alpha-arsenic tritelluride, Sc(As), Wyckoff letter i, multiplicity 4, bonded to 6 Te, mean bond length 2.87 Å by hybrid DFT (HSE06) (remark: this charge state isn't settled) -> closest scandium–tellurium distance, charge state 0 2.86 angstrom, displacement of Sc from the lattice site in charge state 0 0.12 angstrom